binary-encounter-Bethe (BEB) theory on Hartree-Fock orbitals with an ωB97M-V threshold run on gaseous Ir(SiH3), name: (silyl)iridium (remark: not checked against measurements) finished: total electron impact ionisation cross-section at 10 eV = 0.394 Å², total electron impact ionisation cross-section at 12 eV = 1.28 Å², total electron impact ionisation cross-section at 15 eV = 3.29 Å²
r2SCAN ΔSCF on r2SCAN+rVV10 geometries run on aminated monoclinic HfO2(001) (bridging NH2: 3.8 nm⁻², bridging OH: 3.8 nm⁻²), surface Hf atom (bonded to 5 O, and to 2 O of the adsorbate; 1.3 Å below the adsorbate-free surface's top heavy atom) beside reacted CO2 (turned into CH2NO2 (with NH2 from the slab, on Hf)), surface coverage 0.95 nm⁻² (remark: its lab check passed, but had no case like this; the surface is metastable, as it has a lower form; its calibration, in a metal, may not carry over; other products may be lower; less sure for a transition metal in a compound) finished: BE(Hf 4f7/2) relative to E_vac of the surface prior to adsorption (single-line experimental calibration) = 20.79 eV
optB88-vdW//rev-vdW-DF2 run on CCHCHC on the (211) surface of rhodium precovered with 16.9 oxygen atoms per nm², lateral cell area: 1.07 nm² (remark: the same calculation in rev-vdW-DF2 missed its lab check on clean surfaces; the surface itself rearranges; the layer rearranges into a higher form than its reference, and a lower one may exist; an adsorbed state may be short-lived; the layer has a lower arrangement that the search missed; may include a further rebuilding of the surface; the layer is metastable) finished: formation energy relative to CH4(g) and H2(g) = 5.81 eV, change in adsorption energy relative to the clean surface (positive = weaker binding) = 1.91 eV
r2SCAN ΔSCF on r2SCAN+rVV10 geometries run on clean (100)-oriented TiN surface, C atom (in CH3; bonded to 3 H, and to Ti of the surface) of the adsorbed product of the step AlMe2Cl → AlMeCl* + Me*, surface coverage 0.86 nm⁻² (remark: its lab check passed, but had no case like this; the program warned about the relaxation's electronic state; the product may have lower forms) finished: C 1s binding energy (referenced to the Fermi level, calibrated to one measured line) = 282.93 eV
r2SCAN run on C at the Σ11 (332)[1-10] symmetric tilt grain boundary in bcc W, solute at its minimum-energy site, area per solute 0.94 nm² finished: minimum C-W distance from the solute = 2.09 Å, atoms-in-molecules (AIM) charge of the C solute atom = -1.69 e, carbon solute atomic volume from Voronoi analysis = 10.1 Å3
ωB97M-V/SMD//B3LYP-D4 run on Sc-O bond-breaking reaction in wet etching of Sc silicate by aqueous HF (cluster model Sc(OH)2(H2O)-OSi(OH)3), 3 additional explicit waters, etchant concentration 1 mol L⁻¹, via initial coordination of the entering ligand to the metal, not the lowest route located (remark: this method missed its lab check; the metal has fewer neighbors than in many solids, so may react far more easily than its film; the metal may hold too few waters; ωB97M-V's barriers on metals are below measured ones; forms with a further bridge, which can be much lower, were left out) finished: ΔG‡ at 25 °C (maximum rise in G from the reactants or any prior minimum) = 55.6 kJ/mol
PBEsol run on polar orthorhombic (Pca21) HfO2 with Si on 3.12% of the cation sites and Sn on 3.12% of the cation sites, zero stress, one Hf30SiSnO64 SQS supercell, best unconstrained minimum-energy path found for switching 32 f.u. (remark: not checked against measurements) finished: energy barrier to polarisation reversal, ΔEb = 36.9 meV per formula unit
DD-r2SCAN run on alpha-quartz SiO2 [P3221], Zr on Si's site next to a vacancy of Si, net spin 1 μB at charge +1 and 0 μB at charge 0 (remark: such barriers missed their lab check, and real ones can be far lower) finished: nonradiative hole capture barrier in the Marcus approximation, charge state 0 before capture = 0.08 eV
PBEsol ΔSCF on r2SCAN+rVV10 geometries run on (2×1)-reconstructed Si(100) surface with each dimer atom capped by one F, N atom (in C2H6N; bonded to 2 C, and to Si of the surface) of reacted ZrCp(NMe2)3 (split into C9H17FN2Zr (with F from the slab, on F) and C2H6N (on Si)), surface coverage 0.85 nm⁻² (remark: its lab check passed, but had no case like this; other products may be lower) finished: BE(N 1s) relative to E_vac of the surface prior to adsorption (single-line experimental calibration) = 404.11 eV
RPBE//rev-vdW-DF2 run on an adlayer of MoCp on Si-terminated Mo5Si3(110), 1.01 nm² cell (remark: not checked against measurements) finished: adsorbate formation energy averaged over the layer, 1.0 nm⁻², with chemical potentials set by Mo(s), CH4(g) and H2(g) = 5.43 eV, adsorbate formation energy averaged over the layer, 2.0 nm⁻², with chemical potentials set by Mo(s), CH4(g) and H2(g) = 5.62 eV, adsorbate formation energy averaged over the layer, 3.0 nm⁻², with chemical potentials set by Mo(s), CH4(g) and H2(g) = 5.99 eV, adsorbate formation energy averaged over the layer, 4.0 nm⁻², with chemical potentials set by Mo(s), CH4(g) and H2(g) = 6.53 eV
ωB97M-V//ωB97X-D3(BJ) run on gas-phase dissociation NbCl4(OiPr)⁺ → NbCl3(OiPr)⁺ + Cl (remark: not checked against measurements; the ion is at best metastable) finished: dissociation energy (T = 0 K) = 0.51 eV
harmonic transition-state theory on RPBE//rev-vdW-DF2 run on the reaction CoCl2* + H* → CoCl* + HCl* on Al/Co-terminated CoAl(110) precovered with 6.6 H per nm², 0.91 nm² cell (remark: only an estimate, as no saddle converged) finished: log10 of the forward rate constant in site⁻¹ s⁻¹ at 200 °C and unit coverages = 2.9, log10 of the forward rate constant in site⁻¹ s⁻¹ at 300 °C and unit coverages = 4.8, log10 of the forward rate constant in site⁻¹ s⁻¹ at 400 °C and unit coverages = 6.1, base-10 logarithm of the per-site reverse rate constant in s⁻¹ at 300 °C and unit coverages = 9.3
PBEsol on rescaled r2SCAN geometries run on Co [Fm-3m], H-O pair (interstitial H and interstitial O), 108-site supercell, 4.31 Å apart, sharing no host neighbours, H beside 6 Co, O beside 6 Co (remark: not checked against measurements) finished: E_bind (> 0 attractive, < 0 repulsive) = -0.013 eV
HSE06 run on C-type dysprosium(III) oxide, Ti at an interstitial site (remark: a lower state may be missing; not converged with the cell's size; less sure for a partly filled d or f shell; the host's gap may be too narrow; this method missed its lab check) finished: (+/-) charge transition level above the VBM = 5.18 eV, (+/-) charge transition level below the CBM = 0.28 eV
rev-vdW-DF2 run on amorphous InGaZnO4 surface with 6.9 OH groups per nm², band of the Si-O stretch of O bonded to Ga and Si (mixed with the Ga-O stretch of O bonded to Ga and Si; 2 modes per cell) at the reacting site after the step O-H* + O-SiMe2(NMe2)* → (O)2SiMe2* + HNMe2 (earlier: SiMe2(NMe2)2 binds at O-H and loses NMe2 as HNMe2), A_cell = 1.2 nm² (remark: not checked against measurements; one small patch, and a learned potential made the glass; the product may have lower forms) finished: IR intensity per cell with the field normal to the surface = 140 km/mol
RPBE on r2SCAN geometries run on zirconium disilicide [No. 63], vacancy-mediated migration of Ge, replacing Si, paired with a vacancy on the Si sublattice, axis lengths c < a < b (remark: not checked against measurements; activation energies built on it missed their lab check) finished: migration energy in the (010) plane = 1.14 eV, upper bound on the 3D migration barrier = 1.77 eV, highest transition-state energy among the impurity hops, referenced to the ground-state impurity–vacancy complex = 0.89 eV